First-principles data

Task: estimate the DFT-HSE06 result for C12H8Cu3N14O6 in P-1.
Answer: theoretical E_gap 2.7 eV

Q: What does DFT-HSE06 give for Cs2UAs2O9 in Pmmn?
A: The theoretical E_gap is 4.7 eV.

Task: estimate the DFT-HSE06 result for Cs3Ho2Br9 in R-3c (remark: 4f levels left out).
Answer: theoretical E_gap 5.2 eV

Q: What does DFT-HSE06 give for Ba3 Ca1 Cu1 O17 Si6 in Ama2?
A: The theoretical E_gap is 4.4 eV.